Computed values

According to r2SCAN, the (100) surface plane of celestine (SrSO₄) (Pnma) (outermost layer O, subsurface Sr) has a height of occupied surface states above the valence-band maximum (VBM) of 0.41 eV and an isotropic surface stress f (tensile positive) of 0.6 N/m. At the HSE06 level, the (010) surface plane of Al₂InP₃ (Cc) (outermost layer InAlP, subsurface P, from the bulk band edges) shows an ionization energy of 5.98 eV. At the r2SCAN+rVV10 level, the (112̄0) surface plane of ordered In₀.₅Al₀.₅As (R3m) (outermost layer InAlAs₂, subsurface InAlAs₂) shows a surface energy γ of 0.77 J/m2. At the r2SCAN with HSE06 band edges level, the point defect Va_N in Y₃ONS₂ (C2/m) (remark: further charges may be stable) shows a no-phonon line energy for hole trapping by the defect in charge state +1 of 2.02 eV, a Franck–Condon shift for hole capture at charge +1 of 0.44 eV, a ⟨ħω⟩ (h⁺ capture, initial q = +1) of 37 meV, a HR factor S, lower limit (h⁺ capture, charge state +1) of 11.8, a classical hole capture barrier from the configuration coordinate diagram (initial charge +1) of 1.41 eV and a luminescence peak if a centre of charge +1 captures a hole radiatively of 1.58 eV.